Simulation summary

With HSE06, we obtain for a Pt interstitial in α-Al₂O₃ (R3̄c) (charge -1, spin 1/2, about C1 symmetry, nucleus: O with 3 Al at 1.77 to 1.95 Å, 2.68 Å from the atom with the most spin) (remark: this charge is never the stable one) an isotropic hyperfine parameter a for ¹⁷O of -38.5 MHz, an anisotropic ¹⁷O hyperfine coupling constant b (A∥ = a + 2b) of -3.00 MHz, a ¹⁷O quadrupolar coupling constant C_Q of 1.79 MHz, a η of 0.73, a spin density integrated over the atom's Voronoi cell of 0.021 electrons and a site-projected net spin of s character (PAW sphere) of 0.004 electrons.

With PBEsol on HSE06 geometries, we obtain for Se on O's site in monoclinic HfO2 (P21/c) (charge +3, spin 1/2, on the O site with 3 Hf at a mean 2.08 Å, about C1 symmetry, nucleus: O with 1 Se at 1.98 Å and 3 Hf at 2.13 to 2.24 Å, 1.98 Å from the atom with the most spin) (remark: this charge is never the stable one) an isotropic hyperfine parameter a for ¹⁷O of -18.1 MHz, an anisotropic ¹⁷O hyperfine coupling constant b (A∥ = a + 2b) of -13.1 MHz, a ¹⁷O quadrupolar coupling constant C_Q of -4.84 MHz and a spin density integrated over the atom's Voronoi cell of 0.085 electrons.